When Ce2SrN3 (P-3m1) is calculated with r2SCAN meta-GGA, the volume is 17 Å³ per atom.